First-principles data

amorphous In-Ga-O with In:Ga = 1:1, In atom (bonded to 5 O; 2.71 Å from the defect) at interstitial H (charge -1; as a hydroxyl; nearest metals Ga at 2.5 Å, In at 2.5 Å, In at 2.7 Å, In at 2.7 Å and In at 2.8 Å) by r2SCAN meta-GGA (remark: not checked against measurements; a learned potential made the glass; it may ionize in a larger cell; metals trap two of the electrons, and in HSE06 such forms are almost never as stable as charge +1; includes a lasting rearrangement of the glass; without the cell's charged background, about 0.2 eV higher per unit of positive charge; with the core hole its sign may differ) => initial-state In 1s binding-energy shift (relative to its element's mean in the defect-free film) -0.01 eV, initial-state In 1s binding-energy shift (relative to the same atom without the defect) 0.21 eV